Crystal  Symmetry  Case  Theory  Result
MgRb2S3  P-1, #2  -  r2SCAN+rVV10  weighted surface energy of the Wulff shape 0.36 J m⁻²; percentage area of the main crystallographic form in the equilibrium habit 23 %; equilibrium crystal shape (ECS) flatness 1.13; elongation of the equilibrium crystal habit 1.23; Wulff crystal sphericity 0.91; energy of formation of a 5 nm nanocrystal -1.192 eV/atom
Sc3Zr6Ga2Ge6Te  Pmmn  -  r2SCAN+rVV10  weighted surface energy of the Wulff shape 0.61 J m⁻²; percentage area of the main crystallographic form in the equilibrium habit 72 %; equilibrium crystal shape (ECS) flatness 4.89; elongation of the equilibrium crystal habit 1.07; Wulff crystal sphericity 0.60; energy of formation of a 5 nm nanocrystal -0.788 eV/atom
SnCdAs2  Pbam, #55  face: (0 2 1)  r2SCAN+rVV10  weighted surface energy of the Wulff shape 0.51 J m⁻²; percentage area of the main crystallographic form in the equilibrium habit 38 %; equilibrium crystal shape (ECS) flatness 1.73; elongation of the equilibrium crystal habit 1.01; Wulff crystal sphericity 0.87; energy of formation of a 5 nm nanocrystal 0.000 eV/atom
Ta8KB2Te8  Cm, #8  -  r2SCAN  weighted surface energy of the Wulff shape 0.12 J m⁻²; percentage area of the main crystallographic form in the equilibrium habit 41 %; equilibrium crystal shape (ECS) flatness 1.58; elongation of the equilibrium crystal habit 7.19; energy of formation of a 5 nm nanocrystal -0.566 eV/atom